Compound  Symmetry  lab value  Method  Result
GaRbF4  Pmmn  -  r2SCAN meta-GGA  volumetric mass density 4.37 g/cc; energy above the convex hull of competing phases -19 meV per atom; cohesive energy Ec 4.21 eV/atom
Al5CuMo2  P-4m2  -  r2SCAN meta-GGA  volumetric mass density 5.63 g/cc; energy above the convex hull of competing phases -18 meV per atom; cohesive energy Ec 4.50 eV/atom; N(EF) 0.05 per eV per atom
BeYCsSe3  Cmcm  -  r2SCAN meta-GGA  volumetric mass density 4.41 g/cc; cohesive energy Ec 4.36 eV/atom
AlN  Aem2  AlN (P63mc): cohesive energy = 1113 kJ/mol, or 5.768 eV per atom (heats of formation); AlN (phase not stated): density = 3.26 g/cm³ (298 K, hexagonal)  r2SCAN meta-GGA  volumetric mass density 3.08 g/cc; energy above the convex hull of competing phases 150 meV per atom; cohesive energy Ec 5.67 eV/atom